[MVS] Y7Pd2Se2 (Imm2): N(E) within ~0.4 eV of E_F = 0.779 states/eV per atom
[r2SCAN+D3(BJ)-ATM] α-strontium metasilicate, barium-on-strontium substitution (site 1 of 2), 1 of 6 replaced (remark: doubtful: it includes the strain energy of another functional's geometry): energy of substitution = 0.28 eV
[PET-MAD-S 1.6 (machine-learned potential)] Mg5VRh6 (Cmmm), (010) surface, 12.9 Å film: E_surf = 1.64 J/m2
[HSE06] Hg2Zn2S3Te (Pm), antimony-on-tellurium substitution (next to 3 Hg and 1 Zn), 1 of 4 replaced (remark: doubtful: it includes the strain energy of another functional's geometry): energy of substitution = 1.08 eV
[PBEsol] Nb4W2SiGe3 (Amm2): formation energy = -0.35 eV atom⁻¹
[r2SCAN] AgNiPd3Sn (R3m) (remark: doubtful: the cell and its end members may not have kept one structure): ΔE_mix vs. F-43m AgNi4Sn and F-43m AgPd4Sn = -20.37 meV atom⁻¹
[SOGGA] RaBiO2I (Cmcm), selenium-on-iodine substitution, 1 of 8 replaced (remark: doubtful: it includes the strain energy of another functional's geometry): energy of substitution = 2.49 eV
[HISS] VMo3 (Fm-3m): N(E) within ~0.2 eV of E_F = 0.391 states/eV per atom, average v_F = 8.305 10⁵ m/s
[LAK] zinc-blende beryllium polonide (110), 10.3 Å slab: calculated band gap E_g = 1.67 eV
[r2SCAN] InAl3P2Sb2 (Cmm2), sulfur-on-antimony substitution, S doping level: 25%: unit-cell parameter a = 8.142 Å, b-axis length = 8.251 Å, cell parameter along the c axis = 5.943 Å, average distance from the dopant site to its 4 nearest neighbors = 2.540 Å, relative change in volume per atom = -3.745 %
[HISS] SnGeO3 (R-3) (remark: doubtful: differences from other cells or methods may come from unequal k-meshes, smearings or other settings): directional harmonic mean hole mass ⟨1/m_h*⟩⁻¹ = 0.468 m0
[PBEsol] Zr3CoGe2 (Pnma): N(E) within ~0.4 eV of E_F = 0.729 states/eV per atom
[SOGGA] Ca5AuSi2 (Fmmm), bismuth-on-silicon substitution, 1 of 8 replaced (remark: doubtful: the average over energy may be far from the value at the Fermi level itself, and can even change the other way): N(E) within ~0.4 eV of E_F = 0.561 states/eV per atom
[PET-OMAD-S (machine-learned potential)] Y2Ga4ScAlN8 (Amm2): isotropic shear modulus μ (Hill approximation) = 57.32 GPa, Young's modulus E in the Hill approximation = 152.3 GPa, highest zone-center phonon frequency of the computed cell = 686.2 cm^-1, isotropic Poisson ratio (VRH) = 0.328, isotropic aggregate V_P = 6.625 km s⁻¹, transverse acoustic velocity v_T in polycrystalline form = 3.350 km s⁻¹
[HSE06] ordered Sc0.5Al0.5N (P4mm), calcium-on-scandium substitution (site 1 of 3), 1 of 12 replaced (remark: doubtful: it includes the strain energy of another functional's geometry): energy of substitution = 5.38 eV
[vdW-DF2] discandium carbide (Sc2C) (P-3m1), cobalt-on-scandium substitution, 1 of 18 replaced: energy of substitution = 1.36 eV